{"formula": "fluorinated monoclinic HfO2(-111), with 18.3 F per nm²", "case": "surface F atom (bonded to 2 Hf; 0.4 Å below the adsorbate-free surface's top heavy atom; one of 2 alike) beside intact adsorbed SiMe3Cl, coverage 0.76 per nm²", "xc": "r2SCAN+rVV10", "remark": "the surface is metastable, as it has a lower form; a bond of the surface opens", "shortest F–Hf bond length [Å]": 1.98, "longest F–Hf bond length [Å]": 2.41}